Calculated properties

1. Ni3Te2 in P21/m, #11, (100) facet: r2SCAN ΔE_H* (r2SCAN) 0.124 eV, E_ads of CO (r2SCAN) -1.33 eV, ΔE(H*) − ΔE(CO*) computed with r2SCAN 1.45 eV
2. Zn2BeO3 in Cmc21: r2SCAN D_calc 5.28 g cm⁻³, energy above the convex hull of competing phases 21 meV atom⁻¹, cohesive energy of the solid 4.61 eV atom⁻¹
3. Nb2PdBe3 in P63/mmc, #194: r2SCAN (remark: the magnetic order is undecided) total magnetic moment per atom 0.00 μB per atom
4. ZnPtF6 in R-3, (01-12) surface: r2SCAN surface energy 0.43 J/m^2
5. ScGa3N4 in Cm, #8, neutral nitrogen vacancy, N-rich conditions: r2SCAN defect formation energy 3.30 eV
6. Y2Zr3Ge4 in Pnma, #62, (010) facet, slab: large: r2SCAN ΔE_O* (r2SCAN) -2.644 eV
7. CoPd6Cu in Fm-3m, #225: r2SCAN modulus of rigidity (G) 53 GPa, E 144 GPa
8. CuPt-ordered GaAlAs2, (11-20) facet: RPBE (remark: on (11−20), C next to Al, H to As) RPBE energy of CH4 fragments coadsorbed on neighboring sites 0.89 eV